gaseous VCl2, name: vanadium dichloride by ωB97X-D3(BJ) → V–Cl interatomic distance (central atom to ligand) 2.205 Å, chlorine–vanadium–chlorine angle 180 degrees
gaseous VCl, name: vanadium monochloride by ωB97X-D3(BJ) → vanadium–chlorine distance 2.237 Å
the gas-phase abstraction VOCl3 + H → VOCl2 + HCl by ωB97X-D3(BJ) → bond length r(V–Cl) (reactant 1, reacting bond) 2.12 Å, V–Cl Mayer bond order in the first reactant (reacting bond) 1.12, Hirshfeld stockholder charge of the first reactant's vanadium atom 0.45 e
the gas-phase insertion VCl4 + SiH2 → V(SiH2Cl)Cl3 by ωB97X-D3(BJ) → bond length r(V–Cl) (reactant 1, reacting bond) 2.12 Å, V–Cl Mayer bond order in the first reactant (reacting bond) 1.20, Hirshfeld stockholder charge of the first reactant's vanadium atom 0.34 e
gaseous VCl3(NH2) by PBE0-D3(BJ) → R(V-Cl), central atom-ligand 2.151 Å, R(V-N), central atom-ligand 1.788 Å, intrinsic atomic orbital partial charge on the central vanadium 1.22 e, QTAIM atomic charge q(V) at the central atom 1.92 e
reaction VOCl3(g) + SiH4(g) → VO(SiH3)Cl2(g) + HCl(g) by ωB97X-D3(BJ) → bond length r(V–Cl) (reactant 1, reacting bond) 2.12 Å, V–Cl Mayer bond order in the first reactant (reacting bond) 1.12, Hirshfeld stockholder charge of the first reactant's vanadium atom 0.45 e, reacting H-Si bond distance in reactant 2 1.48 Å, H-Si Mayer BO (reacting bond, reactant 2) 0.96